Formula; System; Functional; Remark; Result
amorphous Al2O3 with 7.2 OH per 100 Å² of surface; "reaction [C6H5S]* + MoO2Cl2 → Cl* + [C6H5S]MoO2Cl at a full inhibitor layer of benzenethiol (bound by PhSH + OH* → C6H5S* + H2O; 2.7 per nm²), less one molecule per cell,, 1.11 nm² cell"; HSE06-D3(BJ)//r2SCAN+rVV10; "not checked against measurements; from a constrained structure, not a true saddle; one patch of a glass that a learned potential made; the slab has a lower form; the true top may be higher"; "transition-state energy (relative to the separated reactants) -0.68 eV; activation barrier (from the adsorbed state) 0.75 eV"
bare ruthenium(0001); "reaction HfI4 → HfI3* + I* at a full inhibitor layer of butanal (bound by butanal → C4H7O* + ½ H2; 3.8 per nm²), less one molecule per cell,, 1.57 nm² cell"; optB88-vdW//r2SCAN+rVV10; "not checked against measurements; from a constrained structure, not a true saddle; the inhibitors move aside, over an unknown barrier"; "transition-state energy (relative to the separated reactants) -3.48 eV; shift of the transition-state energy by the inhibitor (inhibited less uninhibited surface, each at its best site) 1.16 eV"
amorphous HfO2 with 6.7 OH per nm²; "reaction MoO2Cl2 → MoO2Cl* + Cl* at a full inhibitor layer of ethanol (bound by EtOH + OH* → C2H5O* + H2O; 5.9 per nm²), 1.19 nm² cell"; HSE06-D3(BJ)//r2SCAN+rVV10; "not checked against measurements; one patch of a glass that a learned potential made"; "transition-state energy (relative to the separated reactants) 0.32 eV; activation barrier (from the adsorbed state) 1.06 eV; shift of the transition-state energy by the inhibitor (inhibited less uninhibited surface, each at its best site) 2.16 eV; reaction energy (from the separated reactants to the adsorbed products) 0.26 eV"
Ta2O5 in non-crystalline form; reaction Ta-O + NH3 → Ta-NH2 + H-O of one molecule with one Ta-O bond, at one 2.07 Å bond picked as typical, with the attacked Ta bonded to 6 O, and the leaving O to 3 Ta at angles of 106° and 106° to the bond; rev-vdW-DF2 on r2SCAN+rVV10 geometries; "barely checked against measurements; a learned potential made the glass; other bonds change too; probably about 0.2 eV too low, to judge by coupled cluster on molecules; the search is unsure in glasses with a metal; the attacked bond doesn't fully break; a higher saddle may lie on the way"; transition-state energy (relative to the free gas and the empty glass) 1.91 eV
SiO2 in non-crystalline form; reaction Si-O + HCl → Si-Cl + H-O of one molecule with one Si-O bond, at one 1.63 Å bond picked for a low transition state, with the attacked Si bonded to 4 O, and the leaving O to 2 Si at an angle of 122° to the bond; PBE0-D3(BJ) on r2SCAN+rVV10 geometries; "barely checked against measurements; a learned potential made the glass; probably about 0.2 eV too low, to judge by coupled cluster on molecules; the highest of 2 saddles"; "transition-state energy (relative to the free gas and the empty glass) 0.76 eV; activation barrier (from the molecule's lowest state beside the bond) 1.21 eV"
non-crystalline Si3N4 with 4.3 surface NH2 and 4.3 surface NH per square nanometer; "reaction N-H* + MoO2Cl2 → N-MoO2Cl* + HCl at a full inhibitor layer of benzotriazole (bound by benzotriazole + NH2* → C6H4N3* + NH3; 3.4 per nm²), less one molecule per cell,, 1.16 nm² cell"; optB88-vdW//r2SCAN+rVV10; "not checked against measurements; its edge-sharing tetrahedra may be unusually reactive; one patch of a glass that a learned potential made; the slab has a lower form"; "transition-state energy (relative to the separated reactants) 0.25 eV; activation barrier (from the adsorbed state) 1.53 eV; reaction energy (from the separated reactants to the adsorbed products) 0.05 eV; reaction energy (from the separated reactants to the separated products) -0.11 eV"
Si44N62H26 model of a-SiN:H with 20% hydrogen content; reaction Si-H + HF → Si-F + H2 of one molecule with one Si-H bond, at one 1.47 Å bond picked as typical, with the attacked Si bonded to H at 1.47, N at 1.74, N at 1.75 and N at 1.77 Å, and the leaving H to 1 Si; PBE0-D3(BJ) on r2SCAN+rVV10 geometries; "barely checked against measurements; the glass is a bond-switching model; probably about 0.2 eV too low, to judge by coupled cluster on molecules"; "transition-state energy (relative to the free gas and the empty glass) 1.37 eV; activation barrier (from the molecule's lowest state beside the bond) 2.05 eV"
bare molybdenum(110); "reaction GaMe3 → GaMe2* + Me* (GaMe3 = trimethylgallium) at a full inhibitor layer of butanethiol (bound by BuSH → C4H9S* + ½ H2; 5.9 per nm²), less one molecule per cell,, 1.54 nm² cell"; optB88-vdW//r2SCAN+rVV10; "not checked against measurements; the top may be a constrained point on the way into the layer"; transition-state energy (relative to the separated reactants) 0.21 eV